DFT-r2SCAN predicts that Ni segregated at the Σ3 (111)[1-10] symmetric tilt grain boundary in fcc Al (0.83 nm² per solute atom) (remark: this method missed its lab check; may depend on the cell's size) has a segregation energy at the preferred site with respect to the substitutional position in bulk Al (negative = exothermic) of 0.00 eV.